Q: What does r2SCAN give for P substituting for N in CaCo2B2N [I4/mmm] (1 in 5)?
A: The lattice constant a is 3.551 Å, the unit-cell parameter c is 10.27 Å, the ⟨d⟩ from the doped site to its 2 NNs is 2.005 Å and the ΔV/V (per-atom volumes) is 4.876 %.

Q: What does r2SCAN give for Al_Mg (site 6 of 6) in Mg₄YCu intermetallic [Cmmm] (1 out of 32)?
A: The lattice constant a is 13.38 Å, the cell parameter along the b axis is 20.07 Å, the unit-cell parameter c is 3.904 Å, the ⟨d⟩ from the doped site to its 12 NNs is 3.158 Å and the ΔV/V (per-atom volumes) is -0.787 %.

Task: estimate the PBEsol result for Br substituting for S in Np4SO3 [Pm-3m] (1 in 4).
Answer: lattice constant a 4.985 Å, ⟨d⟩ from the doped site to its 6 NNs 2.546 Å and ΔV/V (per-atom volumes) 1.501 %

Q: What does r2SCAN give for Sb substituting for S (site 2 of 2) in Cd4S3Te [P-4m2] (1 in 12)?
A: The lattice constant a is 4.287 Å, the unit-cell parameter c is 12.26 Å, the ⟨d⟩ from the doped site to its 4 NNs is 2.750 Å and the ΔV/V (per-atom volumes) is 1.973 %.

Q: What does PBEsol give for Mn_Co (site 3 of 3) in Fe₆Co₅Pd intermetallic [P3̄m1] (1 out of 15)?
A: The lattice constant a is 4.011 Å, the unit-cell parameter c is 9.856 Å, the ⟨d⟩ from the doped site to its 8 NNs is 2.439 Å and the ΔV/V (per-atom volumes) is -0.002 %.

Q: What does PBEsol give for Ge substituting for Sn (site 1 of 3) in Pb4Sn3S5Se2 [Cm] (1 in 9)?
A: The lattice constant a is 7.191 Å, the cell parameter along the b axis is 4.156 Å, the unit-cell parameter c is 23.87 Å, the ⟨d⟩ from the doped site to its 6 NNs is 2.804 Å and the ΔV/V (per-atom volumes) is -0.769 %.

Q: What does PBEsol give for a (001) surface slab of TiPt₄ intermetallic (thickness ≈ 14 Å, indices referred to the ordered cell)?
A: The lattice constant a is 3.961 Å, the cell parameter along the b axis is 5.451 Å, the mean nearest-neighbour (NN) spacing is 2.659 Å and the separation of the outermost nuclei along the surface normal is 12.32 Å.

Q: What does r2SCAN give for Mn2Rh6B [Fm-3m]?
A: The lattice constant a is 7.838 Å.

Task: estimate the r2SCAN result for K at the Ti position in epsilon-Ti2N [P42/mnm] (substituted fraction x = 1/16).
Answer: lattice constant a 5.013 Å, unit-cell parameter c 3.058 Å, ⟨d⟩ from the doped site to its 3 NNs 2.387 Å and ΔV/V (per-atom volumes) 4.299 %

Q: What does r2SCAN give for Zn_Ga (site 2 of 4) in Ga₄Al₄As₅Sb₃ [P3m1] (1 out of 12)?
A: The lattice constant a is 4.114 Å, the unit-cell parameter c is 27.40 Å, the ⟨d⟩ from the doped site to its 4 NNs is 2.490 Å and the ΔV/V (per-atom volumes) is -0.374 %.

Q: What does r2SCAN give for Ge substituting for Al in Hf2RhAl3 [R-3m] (8.33% Ge)?
A: The lattice constant a is 5.251 Å, the unit-cell parameter c is 12.51 Å, the ⟨d⟩ from the doped site to its 6 NNs is 2.626 Å and the ΔV/V (per-atom volumes) is -0.317 %.

Task: estimate the r2SCAN result for Ge_P (next to 3 B and 1 Ga) in GaB₂P₂Sb [P3m1] (1 out of 8).
Answer: lattice constant a 3.589 Å, unit-cell parameter c 8.989 Å, ⟨d⟩ from the doped site to its 4 NNs 2.244 Å and ΔV/V (per-atom volumes) 0.336 %

Task: estimate the r2SCAN+D3(BJ) result for Te_Se (3-fold site) in scandium selenide ScSe₅ [Cmcm] (1 out of 30).
Answer: lattice constant a 3.540 Å, cell parameter along the b axis 14.38 Å, unit-cell parameter c 12.23 Å, average distance from the dopant site to its nearest neighbor 2.473 Å and ΔV/V (per-atom volumes) 1.209 %

Q: What does r2SCAN give for Ta_Ti (next to 6 Ga, 2 Ti and 4 Zn) in Ti₅Zn₂Ga₅ intermetallic [C2/m] (10% Ta doping)?
A: The lattice constant a is 13.66 Å, the cell parameter along the b axis is 4.081 Å, the unit-cell parameter c is 8.511 Å, the ⟨d⟩ from the doped site to its 12 NNs is 2.812 Å and the ΔV/V (per-atom volumes) is 0.204 %.

Q: What does r2SCAN give for Pb_In in strontium indium germanide Sr₅InGe₂ [Fmmm] (1 out of 4)?
A: The lattice constant a is 11.75 Å, the cell parameter along the b axis is 11.75 Å, the unit-cell parameter c is 16.28 Å, the ⟨d⟩ from the doped site to its 8 NNs is 3.571 Å and the ΔV/V (per-atom volumes) is -0.448 %.

Task: estimate the r2SCAN result for Ir_Ru in BaRuIn₃ intermetallic [R3̄m] (1 out of 7).
Answer: lattice constant a 7.336 Å, unit-cell parameter c 8.981 Å, ⟨d⟩ from the doped site to its 6 NNs 2.606 Å and ΔV/V (per-atom volumes) 0.052 %